Computed values

| Crystal | Space group | Method | First-neighbor distance r(Ge–F) [Å] | First-neighbor distance r(Ni–F) [Å] |
|---|---|---|---|---|
| NiGeF$_4$ | Pmn2$_1$ | r²SCAN+U | 1.84 | 1.88 |